First-principles data

crystal & system & method & remark & result \\
\hline
OSG (SiCOH) with two methyl groups per three Si atoms (modeled as Si27C18O45H54) & reaction Si-CH3 + HBr → Si-Br + CH4 of one molecule with one Si-CH3 bond, single typical site: bond length 1.85 Å, Si under attack with 3 O and 1 C neighbors, departing C with 3 H and 1 Si neighbors and angles to the bond of 108°, 112° and 113° & r2SCAN+rVV10 & the glass is a bond-switching model; a higher saddle may lie on the way & theoretical Γ-point band gap of the cell at the transition state 3.78 eV \\
OSG network (SiCOH) of composition Si30C10O55H30 with a third as many CH3 groups as silicon atoms & reaction Si-O + HCl → Si-Cl + H-O of one molecule with one Si-O bond, single site chosen for low product energy, bond length: 1.63 Å, attacked Si coordination: 3 O + 1 C, leaving O coordination: 2 Si, bond angle at that O: 151° & PBE0-D3(BJ) on r2SCAN+rVV10 geometries & the glass is a bond-switching model & theoretical Eg (Γ point, unreacted cell without the molecule) 8.00 eV; theoretical zone-center band gap of the supercell with the intact molecule next to the reaction site 7.85 eV; theoretical Γ-point band gap of the cell at the transition state 7.04 eV; theoretical band gap Eg of the simulation cell (Γ point, product) 7.97 eV \\
HfO2 glass & reaction Hf-O + H2 → Hf-H + H-O of one molecule with one Hf-O bond, for one 1.92 Å Hf–O bond chosen for its low-energy transition state, attacked Hf coordinated by 7 O, leaving O by 2 Hf, Hf–O–Hf angle 113° & PBE0-D3(BJ) on r2SCAN+rVV10 geometries & a learned potential made the glass & theoretical Eg (Γ point, unreacted cell without the molecule) 6.44 eV; theoretical zone-center band gap of the supercell with the intact molecule next to the reaction site 6.49 eV \\
borosilicate glass (Si30B8O72 model, Si:B = 15:4) & reaction Si-O + HF → Si-F + H-O of one molecule with one Si-O bond, one bond chosen as representative, 1.61 Å long, coordination 4 O at the attacked Si and 2 Si at the leaving O, angle at that O 148° & PBE0-D3(BJ) on r2SCAN+rVV10 geometries & the glass is a bond-switching model & theoretical Eg (Γ point, unreacted cell without the molecule) 8.24 eV; theoretical zone-center band gap of the supercell with the intact molecule next to the reaction site 8.26 eV; theoretical Γ-point band gap of the cell at the transition state 8.20 eV; theoretical band gap Eg of the simulation cell (Γ point, product) 8.22 eV \\
amorphous SiOₓ with x = 1.5 (modelled as Si44O66) & reaction Si-Si + HF → Si-F + H-Si of one molecule with one Si-Si bond, at one 2.33 Å bond picked for a low transition state, with the attacked Si bonded to 2 O and 2 Si, and the leaving Si to 2 O and 2 Si at angles of 101°, 111° and 122° to the bond & PBE0-D3(BJ) on r2SCAN+rVV10 geometries & the glass is a bond-switching model & theoretical Eg (Γ point, unreacted cell without the molecule) 4.58 eV; theoretical zone-center band gap of the supercell with the intact molecule next to the reaction site 4.63 eV; theoretical band gap Eg of the simulation cell (Γ point, product) 4.89 eV \\
InGaZnO4 glass & reaction Ga-O + HF → Ga-F + H-O of one molecule with one Ga-O bond, at one 1.91 Å bond between the attacked Ga (bonded to 5 O) and the leaving O (bonded to 2 Ga and 1 In, at 104° and 105° to the bond), selected for its low transition state & PBE0-D3(BJ) on r2SCAN+rVV10 geometries & a learned potential made the glass & theoretical Eg (Γ point, unreacted cell without the molecule) 3.34 eV \\
a-Si:H (10% H, H12Si108 cell) & reaction Si-Si + H2 → Si-H + H-Si of one molecule with one Si-Si bond, at one reaction site screened for a low transition-state energy, with a 2.34 Å bond, first shell of attacked Si: 4 Si, of leaving Si: 4 Si at 93°, 104° and 139° from that bond & PBE0-D3(BJ) on r2SCAN+rVV10 geometries & a learned potential made the glass & theoretical Eg (Γ point, unreacted cell without the molecule) 2.23 eV; theoretical zone-center band gap of the supercell with the intact molecule next to the reaction site 2.22 eV; theoretical band gap Eg of the simulation cell (Γ point, product) 2.21 eV \\
SiO2 glass & reaction Si-O + HBr → Si-Br + H-O of one molecule with one Si-O bond, one bond chosen for product stability, 1.62 Å long, coordination 4 O at the attacked Si and 2 Si at the leaving O, angle at that O 143° & PBE0-D3(BJ) on r2SCAN+rVV10 geometries & a learned potential made the glass & theoretical Eg (Γ point, unreacted cell without the molecule) 8.24 eV; theoretical zone-center band gap of the supercell with the intact molecule next to the reaction site 6.99 eV; theoretical Γ-point band gap of the cell at the transition state 6.00 eV; theoretical band gap Eg of the simulation cell (Γ point, product) 7.30 eV \\
amorphous Si2N2O & reaction Si-N + NH3 → Si-NH2 + H-N of one molecule with one Si-N bond, at one 1.69 Å bond picked as typical, with the attacked Si bonded to 1 O and 3 N, and the leaving N to 3 Si at angles of 90° and 156° to the bond & PBE0-D3(BJ) on r2SCAN+rVV10 geometries & a learned potential made the glass; the attacked bond doesn't fully break & theoretical band gap Eg of the simulation cell (Γ point, product) 4.96 eV \\
hydrogenated amorphous silicon carbide (SiC:H) with 42% H (modelled as Si40C44H60) & reaction Si-CH3 + NH3 → Si-NH2 + CH4 of one molecule with one Si-CH3 bond, at one 1.89 Å bond picked as typical, with the attacked Si bonded to 4 C, and the leaving C to 3 H and 1 Si at angles of 104°, 109° and 122° to the bond & PBE0-D3(BJ) on r2SCAN+rVV10 geometries & the glass is a bond-switching model & theoretical Eg (Γ point, unreacted cell without the molecule) 4.32 eV; theoretical zone-center band gap of the supercell with the intact molecule next to the reaction site 4.33 eV; theoretical Γ-point band gap of the cell at the transition state 4.30 eV; theoretical band gap Eg of the simulation cell (Γ point, product) 4.32 eV \\
Hf2Si2O5N2 glass & reaction Hf-N + HF → Hf-F + H-N of one molecule with one Hf-N bond, at a representative 2.22 Å Hf–N bond, with the attacked Hf coordinated by 3 O and 4 N, and the leaving N by 4 Hf at 94°, 112° and 113° to that bond & PBE0-D3(BJ) on r2SCAN+rVV10 geometries & a learned potential made the glass; the molecule splits at another bond first; the attacked bond doesn't fully break & theoretical band gap Eg of the simulation cell (Γ point, product) 4.63 eV \\
sp²-bonded amorphous BN & reaction B-N + H2 → B-H + H-N of one molecule with one B-N bond, at a typical 1.45 Å bond making B–N–B angles of 116° and 130°, target B bonded to 3 N, leaving N to 3 B & PBE0-D3(BJ) on r2SCAN+rVV10 geometries & the glass is a bond-switching model; the attacked bond doesn't fully break & theoretical Γ-point band gap of the cell at the transition state 4.24 eV; theoretical band gap Eg of the simulation cell (Γ point, product) 4.22 eV \\
amorphous Si28B6P4O75 (BPSG, 3 B : 2 P : 14 Si) & reaction Si-O + HF → Si-F + H-O of one molecule with one Si-O bond, one bond chosen as representative, 1.61 Å long, coordination 4 O at the attacked Si and 2 Si at the leaving O, angle at that O 150° & PBE0-D3(BJ) on r2SCAN+rVV10 geometries & the glass is a bond-switching model & theoretical Eg (Γ point, unreacted cell without the molecule) 7.63 eV; theoretical zone-center band gap of the supercell with the intact molecule next to the reaction site 7.71 eV; theoretical Γ-point band gap of the cell at the transition state 7.69 eV; theoretical band gap Eg of the simulation cell (Γ point, product) 7.64 eV \\
In2O3 glass & reaction In-O + HF → In-F + H-O of one molecule with one In-O bond, a single bond of length 2.24 Å selected for low TS energy, target In bound to 5 O, departing O bound to 4 In at 97°, 101° and 135° from the bond & PBE0-D3(BJ) on r2SCAN+rVV10 geometries & a learned potential made the glass; the molecule falls apart with no barrier & theoretical band gap Eg of the simulation cell (Γ point, product) 2.90 eV \\
hydrogenated silicon nitride glass (SiN:H, H atomic fraction 20%) represented by Si44N62H26 & reaction Si-N + HBr → Si-Br + H-N of one molecule with one Si-N bond, at one 1.79 Å bond picked for a low product and as typical, with the attacked Si bonded to 1 H and 3 N, and the leaving N to 1 H and 2 Si at angles of 109° and 136° to the bond & PBE0-D3(BJ) on r2SCAN+rVV10 geometries & the glass is a bond-switching model; the molecule falls apart with no barrier & theoretical band gap Eg of the simulation cell (Γ point, product) 6.00 eV \\
a-SiCN:H (39 at.% H, Si36N22C28H54) & reaction Si-N + H2 → Si-H + H-N of one molecule with one Si-N bond, one representative bond, length 1.78 Å, reacting Si center with 3 N and 1 C neighbors, departing N with 3 Si at 120° and 125° relative to the bond & PBE0-D3(BJ) on r2SCAN+rVV10 geometries & the glass is a bond-switching model & theoretical Eg (Γ point, unreacted cell without the molecule) 5.67 eV; theoretical zone-center band gap of the supercell with the intact molecule next to the reaction site 5.67 eV; theoretical band gap Eg of the simulation cell (Γ point, product) 5.66 eV \\
amorphous Y2Si2O7 & reaction Y-O + HF → Y-F + H-O of one molecule with one Y-O bond, at one 2.22 Å bond picked as typical, with the attacked Y bonded to 7 O, and the leaving O to 1 Si and 2 Y at angles of 100° and 131° to the bond & PBE0-D3(BJ) on r2SCAN+rVV10 geometries & a learned potential made the glass & theoretical Eg (Γ point, unreacted cell without the molecule) 6.71 eV \\
Si3N4 glass & reaction Si-N + H2S → Si-SH + H-N of one molecule with one Si-N bond, at a typical 1.81 Å bond making Si–N–Si angles of 114° and 125°, target Si bonded to 4 N, leaving N to 3 Si & PBE0-D3(BJ) on r2SCAN+rVV10 geometries & a learned potential made the glass; the highest of 2 saddles; a higher saddle may lie on the way & theoretical Γ-point band gap of the cell at the transition state 4.04 eV \\
Si-rich hydrogenated amorphous silicon nitride (a-SiN:H, 13 at.% H, Si52N56H16 supercell) & reaction Si-N + HF → Si-F + H-N of one molecule with one Si-N bond, one bond picked for low ETS, r = 1.78 Å, attacked Si coordination: 3 N + 1 Si, leaving N coordination: 3 Si at 103°/113° to the bond & PBE0-D3(BJ) on r2SCAN+rVV10 geometries & the glass is a bond-switching model; the attacked bond doesn't fully break & theoretical Γ-point band gap of the cell at the transition state 3.98 eV; theoretical band gap Eg of the simulation cell (Γ point, product) 3.97 eV \\
a-SiCN:H (21 at.% H, Si46N32C26H28) & reaction Si-N + H2O → Si-OH + H-N of one molecule with one Si-N bond, at one 1.79 Å bond picked for a low transition state and for a low product, with the attacked Si bonded to 1 H and 3 N, and the leaving N to 3 Si at angles of 89° and 120° to the bond & PBE0-D3(BJ) on r2SCAN+rVV10 geometries & the glass is a bond-switching model; this glass's gap and easiest reactions may be those of defects & theoretical Eg (Γ point, unreacted cell without the molecule) 3.19 eV; theoretical zone-center band gap of the supercell with the intact molecule next to the reaction site 3.21 eV; theoretical band gap Eg of the simulation cell (Γ point, product) 3.30 eV \\
amorphous Ga2O3 & reaction Ga-O + H2O → Ga-OH + H-O of one molecule with one Ga-O bond, at one 1.93 Å bond picked for a low transition state, with the attacked Ga bonded to 4 O, and the leaving O to 3 Ga at angles of 93° and 137° to the bond & r2SCAN+rVV10 & a learned potential made the glass; the molecule falls apart with no barrier & theoretical band gap Eg of the simulation cell (Γ point, product) 2.43 eV \\
amorphous HfAl2O5 & reaction Al-O + H2O → Al-OH + H-O of one molecule with one Al-O bond, at one 1.77 Å bond picked as typical, with the attacked Al bonded to 4 O, and the leaving O to 2 Al and 1 Hf at angles of 113° and 142° to the bond & PBE0-D3(BJ) on r2SCAN+rVV10 geometries & a learned potential made the glass; the attacked bond doesn't fully break; a higher saddle may lie on the way & theoretical Γ-point band gap of the cell at the transition state 6.60 eV \\
Zn2SiO4 glass & reaction Si-O + H2O → Si-OH + H-O of one molecule with one Si-O bond, single typical site, bond length 1.66 Å, target Si coordination: 4 O, leaving O coordination: 2 Si and 1 Zn, angles to the bond at O: 120°, 121° & r2SCAN+rVV10 & a learned potential made the glass & theoretical Eg (Γ point, unreacted cell without the molecule) 2.72 eV; theoretical zone-center band gap of the supercell with the intact molecule next to the reaction site 2.73 eV; theoretical band gap Eg of the simulation cell (Γ point, product) 2.73 eV \\
hybrid organosilica glass (SiCOH) with CH2 substituted for one in four bridging oxygens (simulation cell Si32C16O48H32) & reaction Si-O + HCl → Si-Cl + H-O of one molecule with one Si-O bond, scission of a representative 1.63 Å bond, with 3 O and 1 C around the attacked silicon and 2 Si subtending 140° at the leaving oxygen & PBE0-D3(BJ) on r2SCAN+rVV10 geometries & the glass is a bond-switching model; the attacked bond doesn't fully break & theoretical Γ-point band gap of the cell at the transition state 6.70 eV; theoretical band gap Eg of the simulation cell (Γ point, product) 6.84 eV \\